Q: What does r²SCAN+D3(BJ)-ATM+SOC give for a neutral zinc antisite on the copper site (site 1 of 2) in PtCu₆Zn (P4/mmm, #123) (32 atoms/cell)?
A: The density of states within about 0.4 eV of the Fermi level is 0.275 states/eV per atom.